Calculated properties

* Lu2OS2 (P21/c, No. 14), at 10 GPa: GGA-PBEsol harmonic mean of the directional hole effective masses 0.631 mₑ
* Al3Ga2AsSb4 (Cm, No. 8), -2% uniaxial strain along [010]: HLE17 harmonic mean of the directional hole effective masses 0.136 mₑ
* Pt3Nb2S8 (P-3m1): rVV10 (remark: doubtful) harmonic mean of the directional hole effective masses 1.881 mₑ
* C2F3N (P21/c, No. 14), at 1.5 GPa: r2SCAN+D3(BJ) (remark: doubtful) harmonic mean of the directional hole effective masses 5.371 mₑ
* Mg3Sr2BaO6 (C2, No. 5), +3% shear strain between [100] and [010]: vdW-DF2 harmonic mean of the directional hole effective masses 2.872 mₑ
* CaSnO3 (P4/mbm), on the lattice of CaZrO3: r²SCAN harmonic mean of the directional hole effective masses 1.069 mₑ, optical transition energy (median) 8.593 eV
* LuSF (R-3m, No. 166): r²SCAN harmonic mean of the directional hole effective masses 0.550 mₑ
* Sc3SbSe2Te4 (Pm, No. 6): r2SCAN+D3(BJ) (remark: doubtful) harmonic mean of the directional hole effective masses 0.797 mₑ